DFT results

- cubic francium thallium aluminum fluoride Fr₂TlAlF₆ (Fm3̄m): DFT-r2SCAN mass density 6.89 g/cm3, decomposition energy ΔEd (compound minus competing phases) -28 meV atom⁻¹
- Cs2MnFe2Se4 (Ibam): DFT-r2SCAN (remark: the magnetic order is undecided) magnetic moment 0.33 μ_B/atom